First-principles data

| compound | symmetry | case | method | remark | result |
|---|---|---|---|---|---|
| BaSrIrO4 | I4mm | - | DFT-PBEsol | doubtful: the cells may be in different spin or electronic states, so their differences needn't come from the stated change | electronic DOS in a window of about ±0.4 eV centered on the Fermi energy 0.441 states/eV per atom |
| Cr2Pd3Pt3 | Fmmm | spins alternating (001) planes | DFT-PBEsol | - | electronic DOS in a window of about ±0.4 eV centered on the Fermi energy 1.312 states/eV per atom; maximum site-projected spin moment 2.756 μ_B |
| ordered NbPtGe0.5Si0.5 | Pmc21 | on the lattice of Nb2Ni2GeSi | DFT (r2SCAN) | - | electronic DOS in a window of about ±0.4 eV centered on the Fermi energy 0.475 states/eV per atom |
| AgInTe2 (silver indium ditelluride) | Amm2 | - | DFT (LDA) | - | electronic DOS in a window of about ±0.4 eV centered on the Fermi energy 0.236 states/eV per atom |
| BiCu2Sn | P-6m2 | - | DFT (r2SCAN) | - | electronic DOS in a window of about ±0.4 eV centered on the Fermi energy 0.359 states/eV per atom; relative energy taking the P-3m1 atomic ordering with 50% unlike-species pairs as zero 1.708 meV/atom |
| Cu2Bi2O7 | C2/m | - | DFT (r2SCAN) | - | electronic DOS in a window of about ±0.4 eV centered on the Fermi energy 0.380 states/eV per atom |
| Al2N2Ti3V | P-3m1 | P-3m1 order with 0% unlike pairs | DFT-PBEsol | - | electronic DOS in a window of about ±0.4 eV centered on the Fermi energy 0.484 states/eV per atom; ΔE vs. P3m1 order -2.126 meV/atom |
| La2NiPdPt8 | P6/mmm | +2% biaxial strain in the (10-10) plane, other dimensions held | HSEsol | - | electronic DOS in a window of about ±0.4 eV centered on the Fermi energy 0.560 states/eV per atom |